Computed values

Lu2Mo4O15 (space group P21/c)
functional: HSE
enthalpy of formation: -2.42 eV per atom